DFT results

PBE predicts that MnFeNi6 (P4/mmm, No. 123) (uniaxial [001] strain of +1.2%) has a lattice constant a of 5.006 Å, a length of lattice vector c of 3.604 Å, a ρ_calc of 8.512 g/cm^3, a nearest-neighbor distance averaged over all atoms of 2.490 Å, a shortest Fe–neighbor distance in the first coordination shell of 2.503 Å and a distance from Fe to its farthest first-shell neighbor of 2.514 Å.